{"formula": "surface-hydroxylated m-HfO2(-111) (2.3 OH_t and 2.3 OH_br per nm²)", "case": "Cl atom (bonded to Ge; accepting an H bond from O; one of 3 alike) of intact adsorbed GeCl4, coverage 0.76 × 10¹⁴ cm⁻²", "xc": "HSE06 ΔSCF on r2SCAN+rVV10 geometries", "remark": "its lab check passed, but had no case like this; at best metastable, as a reacted form is lower", "core-level Cl 2p3/2 binding energy (from the vacuum level of the adsorbate-free surface, calibrated to one measured line) [eV]": 203.55}
{"formula": "an O vacancy holding two H in amorphous InGaZnO4 of low density (5.53 g/cm³)", "xc": "r2SCAN", "remark": "a learned potential made the glass; not checked against measurements", "standard deviation over sites of the lowest single-hop barrier (charge 0, from two H on metals to H2) [eV]": 0.31}
{"formula": "gas-phase dissociative ionization e⁻ + Se(NH2)(NEt2) → Se(NEt2) + NH2⁺ + 2 e⁻", "xc": "r2SCAN-D4//ωB97X-D3(BJ)", "remark": "not checked against measurements", "thermochemical threshold energy at 0 K [eV]": 13.06}
{"formula": "SiO2 (amorphous, free surface OH: 1.4 nm⁻²)", "case": "etch step (*O)3Si(OH) + HCl(g) → (*O)2SiCl(OH) + *OH (HCl breaking the Si-O back bond), Si center with Si-O distances of 1.62, 1.63, 1.65 and 1.66 Å before reaction, 1.66 Å bond cleaved, 1.45 nm² simulation cell", "xc": "rev-vdW-DF2//r2SCAN+rVV10", "remark": "r2SCAN+rVV10 missed its lab check on barriers; one patch of a glass that a learned potential made; one site of one small amorphous model; the surface is metastable, as it has a lower form", "activation barrier (from the adsorbed state) [eV]": 0.84, "transition-state energy (relative to the separated reactants) [eV]": 0.47, "reverse barrier [eV]": 1.64}
{"formula": "hafnium zirconium oxide (HfZrO4)", "sg": "Pc, no. 7", "case": "yttrium-fluorine pair (Y_{Zr}–F_{O}), polar orthorhombic phase, Hf and Zr in alternate (001) planes, charge -1, spin 1/2, on the O site with 1 Hf and 2 Zr at a mean 2.11 Å, about C1 symmetry, nucleus: F with 1 Zr at 2.19 Å, 1 Hf at 2.21 Å and 1 Y at 2.34 Å, part of the defect, 2.19 Å from the atom with the most spin", "xc": "HSE06", "remark": "this charge is never the stable one", "net spin on the atom (in its Voronoi cell) [electrons]": 0.019, "net p spin on the atom (in its PAW sphere) [electrons]": 0.001}
{"formula": "cubic Y2O3", "case": "vacancy-aluminum pair (Vac_{O}–Al_{Y}), charge +1, spin 1/2, on the Y site with 6 O at a mean 2.28 Å, about C1 symmetry, nucleus: Al with 4 O at 1.83 to 1.88 Å, part of the defect, 3.72 Å from the atom with the most spin", "xc": "DD-PBE0 on HSE06 geometries", "quadrupole coupling eQVzz/h of ²⁷Al [MHz]": 3.60, "net spin on the atom (in its Voronoi cell) [electrons]": 0.026}
{"formula": "*Al(C2H5)3 + *RuCl4 → *Al(C2H5)3Cl + *RuCl3 on the mixed Al/Ru-terminated RuAl(110) surface", "xc": "RPBE//rev-vdW-DF2", "remark": "this method puts whole depositions too far uphill; a bond is so stretched that an adsorbate may be little more than its pieces", "reaction energy (each species adsorbed separately) [eV]": 1.02}
{"formula": "dissociation of adsorbed Si3H8 into adsorbed SiH3SiHSiH3 and adsorbed H on the Si-terminated (011) surface of PtSi (b < a < c setting) precovered with 5.1 F per nm²", "case": "in-plane cell area 1.58 nm²", "xc": "harmonic transition-state theory on RPBE//rev-vdW-DF2", "remark": "it may split as it lands; the reactant is unbound in this method, so this means little", "log10 of the forward rate constant in s⁻¹ (200 °C)": 5.7, "log10 of the forward rate constant in s⁻¹ (300 °C)": 6.9, "log10 of the forward rate constant in s⁻¹ (400 °C)": 7.7}